Simulation summary

Q: What does DFT-PBEsol give for Zr substitution for Hf at the (-111) twin boundary in m-HfO2 (charge 0, one solute atom per 1.32 nm²) (remark: not checked against measurements)?
A: The change in ideal work of separation per segregant atom, Rice-Wang thermodynamic model, segregant at its most favourable site on either fracture surface (negative if embrittling) is -0.01 eV.

Task: estimate the DFT-r2SCAN result for O interstitial at the Σ3 (111)[1-10] symmetric tilt grain boundary in CsCl-type IrAl (one solute atom per 0.62 nm²) (remark: not checked against measurements; the fracture surfaces are metastable; the host has moments that may be an artifact).
Answer: Rice-Wang embrittlement energy per solute atom, signed negative for embrittlers and positive for cohesion enhancers, solute not redistributed after cleavage -0.77 eV, ΔW_sep (solute at its as-cleaved surface site) -0.20 J m-2 and interstitial free-surface segregation energy relative to bulk IrAl, solute left where the cleavage places it (negative when bound) -3.23 eV

Task: estimate the RPBE result for Mg substituting for Al at the Σ5 (310)[001] symmetric tilt grain boundary in θ-CuAl2 (one solute atom per 0.91 nm²) (remark: not checked against measurements).
Answer: Rice-Wang embrittlement energy per solute atom, signed negative for embrittlers and positive for cohesion enhancers, solute not redistributed after cleavage 0.12 eV

Q: What does RPBE give for Mg at the coincidence interface of Ru(0001) with N-terminated TiN(111) (one solute atom per 1.01 nm², matched at 16:13 surface cells, rotated by 13.9°, TiN strained by 0.3% and 0.3%) (remark: the same calculation in r2SCAN missed its lab check; an idealized interface, with no sites tried inside the TiN)?
A: The change in Griffith work of interfacial separation per solute atom (Rice-Wang, negative if embrittling), solute on the ruthenium fracture surface is 0.47 eV.

Q: What does RPBE give for W substituting for Si at the coincidence interface of tetragonal MoSi2(110) with Ti-terminated TiN(111) (one solute atom per 0.71 nm², matched at 4:9 surface cells, rotated by 0.1°, TiN strained by 0.9% and 0.6%) (remark: the same calculation in r2SCAN missed its lab check; an idealized interface, with no sites tried inside the TiN; the conductor would break within itself first)?
A: The change in ideal work of separation per segregant atom, Rice-Wang thermodynamic model, segregant on the MoSi2 fracture surface (negative if embrittling) is -0.67 eV.

Q: What does RPBE give for Ru at the Mo(110)/Ti(0001) coincidence interface (one solute atom per 1.05 nm², matched at 15:14 surface cells, rotated by 0.4°, Ti strained by 1.4% and -0.6%) (remark: the same calculation in r2SCAN missed its lab check; an idealized interface, with no sites tried inside the Ti; the partner has distorted; may depend strongly on the coverage; a lower, rearranged form isn't counted; the host has moments that may be an artifact)?
A: The change in Griffith work of interfacial separation per solute atom (Rice-Wang, negative if embrittling), solute on the titanium fracture surface is 1.14 eV.

Task: estimate the DFT-PBEsol result for B at the Rh(111)/Ti(0001) coincidence interface (one solute atom per 1.00 nm², matched at 16:13 surface cells, rotated by 13.9°, Ti strained by 1.6% and 1.6%) (remark: the same calculation in r2SCAN missed its lab check; an idealized interface, with no sites tried inside the Ti; a lower structure may exist; a lower, rearranged form on a fracture surface isn't counted; the conductor would break within itself first).
Answer: change in Griffith work of interfacial separation per solute atom (Rice-Wang, negative if embrittling), solute on the rhodium fracture surface -0.02 eV

Task: estimate the DFT-PBEsol result for B interstitial at the coincidence-site interface between θ-CuAl2(001) (Al-terminated) and WC-type TaN(0001) (Ta-terminated) (one solute atom per 1.08 nm², matched at 3:15 surface cells, rotated by 15°, TaN strained by 0.1% and -3.7%) (remark: the same calculation in r2SCAN missed its lab check; an idealized interface, with no sites tried inside the TaN; the fracture surfaces are metastable; may depend strongly on the coverage; the conductor would break within itself first).
Answer: change in ideal work of separation per segregant atom, Rice-Wang thermodynamic model, segregant on the CuAl2 fracture surface (negative if embrittling) -0.33 eV